DFT results

monoclinic Ni<sub>3</sub>In<sub>2</sub>Te<sub>2</sub> (C2/m)
functional: r2SCAN
density: 8.081 g cm⁻³
⟨d<sub>NN</sub>⟩: 2.545 Å
unit-cell edge length a: 12.29 Å
lattice constant b: 3.952 Å
cell length c: 6.410 Å
cell angle beta (conventional cell): 119.2 degrees

simple hexagonal germanium
functional: r2SCAN
density: 6.485 g cm⁻³
⟨d<sub>NN</sub>⟩: 2.658 Å
unit-cell edge length a: 2.842 Å
cell length c: 2.658 Å
mean distance d<sub>avg</sub> of the 8 nearest atoms from the Ge site: 2.796 Å
measured: Ge (diamond type, Fd-3m): density = 5.35 g/cm³

CaBeNH (P3m1)
functional: HSE06
E<sub>f</sub>: -0.64 eV/atom

Pb3Zn3Se5Te (P3m1)
functional: LDA
E<sub>f</sub>: -0.33 eV/atom